DFT results

According to DFT (PBE), yttrium tantalum niobium oxide (Y6TaNbO14) [C2/m] (remark: doubtful) has an effective mass of electrons of 2.50 m₀.
At the DFT (PBEsol) level, GeSeS [Cc] shows an effective mass of electrons of 0.36 m₀.
According to DFT-LDA, an atomically thin sheet of ordered In0.5Ga0.5Se [P6_3mc] (4-layer-thick film) has an effective mass of electrons of 0.14 m₀.
At the PBE+D3 level, Ga3AsSbP [Cm] shows an effective mass of electrons of 0.06 m₀.
According to optB88-vdW, a sheet of HfSSe [C2/m] (1 layer) (remark: doubtful: the k-points may have missed a band edge, or a crossing of bands) has an effective mass of electrons of 0.40 m₀.
At the DFT (PBE) level, InAl2P2As [Imm2] shows an effective mass of electrons of 0.34 m₀.
At the PBE+D3(BJ) level, an atomically thin sheet of β-hafnium nitride iodide (2-layer-thick film) shows an effective mass of electrons of 0.73 m₀.
At the DFT (PBE) level, Li4B2O5 [C2/c] shows an effective mass of electrons of 0.75 m₀.